Computed values

Calculations on RbCoF<sub>6</sub> [R-3m] with PET-OMat-S (machine-learned potential) yield an average volume per atom of 17 Å³ per atom. With DFT-PBEsol, we obtain for HfTi2Sn [Pmmm] a DOS within ~0.2 eV of E<sub>F</sub> of 1.103 states/eV per atom, an average band velocity magnitude at E<sub>F</sub> of 2.656 10⁵ m/s, a G<sub>Hill</sub> of 57.31 GPa, a Young's modulus (Voigt–Reuss–Hill average) of 147.8 GPa, a free-carrier plasma energy averaged over all directions of 3.884 eV and a direction-averaged ρλ of 11.05 10⁻¹⁶ Ω m². Calculations on Ba3Ga3Ge2SbO14 [P321] with DFT-HSE06 yield an average volume per atom of 15 Å³ per atom. Calculations on Bi<sub>2</sub>O<sub>2</sub>Te [I4/mmm] (+3% uniaxial strain along [001]) with PET-MAD-S 1.6 (machine-learned potential) yield an average volume per atom of 21 Å³ per atom. With DFT-PBEsol, we obtain for CsMg<sub>4</sub>PAs<sub>2</sub> [P4/mmm] (+2% biaxial strain in the (100) plane) (remark: doubtful) a ⟨ε<sub>∞</sub>⟩ of 7.330 and a direction-averaged n(0) of 2.707. Calculations on NaLuO2 [P63/mmc] (-2% uniaxial strain along [1-100]) with B1WC yield a computed minimum direct band gap of 5.080 eV. With DFT (LDA), we obtain for AgHg<sub>2</sub>InSe<sub>4</sub> [I-42m] a maximum phonon frequency at Γ (simulation cell) of 206.7 1/cm. With vdW-DF3-opt2, we obtain for LaIr<sub>2</sub>Ga<sub>2</sub> [I4/mmm] an average volume per atom of 19 Å³ per atom.